DFT results

scalar-relativistic r2SCAN gives an isolated pair of neutral Br and Ta atoms (lowest electronic state found, spin-unrestricted) (remark: spin-contaminated, so the true ground state's may differ) a Nα − Nβ at R = 1.3 Å of 0.00, a Nα − Nβ at R = 1.4 Å of 0.00, a Nα − Nβ at R = 1.5 Å of 0.00, a Nα − Nβ at R = 1.6 Å of 0.00 and a Nα − Nβ at R = 1.8 Å of 0.00.
TASK gives O vacancy with added Cl near the amorphous HfO2/amorphous In2O3 interface (2.4 Å from interface 1 on the amorphous In2O3 side) (remark: one site in one model; one charge is only metastable; the glass itself may hold the carrier; includes a wider rearrangement of the stack; the same calculation in HSE06 missed its lab check) a +2/+1 trap level above the valence band edge of amorphous In2O3 of -0.29 eV.
r2SCAN+rVV10 predicts that the reaction [C6H6N]* + HfCp2Cl2 → Cl* + [C6H6N]Hf(C5H5)2Cl (HfCp2Cl2 = dichlorobis(cyclopentadienyl)hafnium) at a full inhibitor layer of aniline (bound by aniline + OH* → C6H6N* + H2O; 4.2 per nm²), less one molecule per cell, on OH-terminated amorphous HfO2 (6.7 OH nm⁻²) (cell footprint 1.19 nm²) (remark: not checked against measurements; one patch of a glass that a learned potential made) has an energy change of reaction from isolated reactants to adsorbed products of -0.86 eV and a net reaction energy with reactants and products at infinite separation of 0.40 eV.
ωB97M-V/SMD//B3LYP-D4 gives aqueous hydrolysis of the silicon–nitrogen bond by H2O in silicon nitride modeled as the Si(NH2)2F-NHSiH3 cluster (pure water, 6 explicit water molecules added, via the associative pathway) (remark: this method missed its lab check) an electronic energy of the pre-reaction complex with respect to the separated reactants of -35.0 kJ mol⁻¹, an electronic energy of the Si–O bond-forming first transition state with respect to the separated reactants of -24.8 kJ mol⁻¹, an electronic energy of the first intermediate (adduct) relative to the separated reactants of -39.2 kJ mol⁻¹, an electronic energy of the second transition state (hydrogen transfer) with respect to the isolated reactants of -8.7 kJ mol⁻¹, an electronic energy of the adduct intermediate IM2 with respect to the separated reactants of -10.3 kJ mol⁻¹ and an electronic energy change from the separate reactants to transition state 3 (2 hydrogen transfers) of -9.2 kJ mol⁻¹.
hybrid DFT (HSE06) gives wurtzite AlN with Sc on 45.8% of the cation sites (stress-free, one quasi-random Al26Sc22N48 cell) a unit-cell parameter a of 3.339 Å and a c-axis lattice parameter of 4.934 Å.
a mean-field microkinetic model on optB88-vdW//rev-vdW-DF2 (worse than guessing on published processes) gives thermal-mode ALD of TaSi2, step 1 TaF5, step 2 SiH3CH3, on the Si-terminated TaSi2(10-12) growth surface (doses: 10 Pa for 2 s then 100 Pa for 10 s, with 5 s purges) (remark: this model missed its lab check; some by-products' volatility is assumed; saturation is unsure, as dense layers rebuild the surface; no growth of TaSi2, with solid SiC favoured; that may be false, as this functional puts deposition too far uphill; not yet steady) a net Si loading per cycle at T = 400 °C of 0.00 atoms/nm² and a net Ta loading per cycle at T = 400 °C of 0.00 atoms/nm².
PBE0-D3(BJ) predicts that gaseous Fe(C6H6)(dmbd) (dmbd: 2,3-dimethylbutadiene) has a minimum Fe-C distance from the central atom to a ligand of 1.996 Å, a longest Fe–C coordination distance at the Fe center of 2.076 Å, an IAO charge on the central Fe of 0.74 e and a net atomic charge of the central iron atom by Bader partitioning of 0.76 e.
transition-state theory on HSE06-D3(BJ)//r2SCAN+rVV10 gives the reaction O-H* + MoCp2H2 → O-MoH2(C5H5)* + CpH (MoCp2H2 = bis(cyclopentadienyl)dihydridomolybdenum) at a full inhibitor layer of (dimethylamino)trimethylsilane (bound by SiMe3(NMe2) + H* → SiC3H9* + C2H7N; 2.7 per nm²), less one molecule per cell, on OH-terminated amorphous Al2O3 (7.2 OH nm⁻²) (supercell area 1.11 nm², p_gas = 10 Pa) (remark: not checked against measurements; one patch of a glass that a learned potential made; the slab has a lower form; with estimated vibrations) a kB T² d ln k/dT for the reaction from the adsorbed state at 250 °C of 2.33 eV, a log10 of the rate constant from the adsorbed state in s⁻¹ at 250 °C of -10.2, a log10 of the reverse rate constant in s⁻¹ at 250 °C of 6.5 and a log10 of the reaction probability at 250 °C of -18.5.
PBE0-D3(BJ)//ωB97X-D3(BJ) predicts that the gas-phase dissociative electron attachment e⁻ + NiCl2(NCMe) → NiCl(NCMe)⁻ + Cl (NCMe: acetonitrile) (remark: not checked against measurements) has a thermodynamic threshold (T = 0 K) of 2.21 eV.
optB88-vdW//rev-vdW-DF2 gives splitting of chemisorbed SiCl2F2 into adsorbed SiClF2 and a chlorine adatom on Si-terminated WSi2(112) with the tetragonal structure (remark: the same calculation in rev-vdW-DF2 missed its lab check; the saddle is mainly another motion than the bond's breaking) an intrinsic activation energy of the surface step, from the adsorbed reactant of 0.38 eV and an apparent activation energy relative to the gas-phase reactant of -0.04 eV.
detailed balance with unit sticking on r2SCAN+rVV10//rev-vdW-DF2 gives Al(C2H5)2(acac) adsorbed on Al-terminated RuAl(100) (acac: acetylacetonate) (remark: the same calculation in rev-vdW-DF2 missed its lab check on binding energies) a log10 of the thermal desorption rate constant k_des in s⁻¹ at 200 °C of -8.1, a log10 of the thermal desorption rate constant k_des in s⁻¹ at 300 °C of -3.0 and a log10 of the thermal desorption rate constant k_des in s⁻¹ at 400 °C of 0.5.
hybrid DFT (HSE06) predicts that In on Si's site next to interstitial Fe in diamond cubic Si (Fd-3m) (charge 0, spin 3/2, about C2v symmetry) has a total spin population on the Fe atoms of 2.75 electrons, a total spin population on the In atoms of 0.05 electrons and a total spin population on the Si atoms of 0.20 electrons.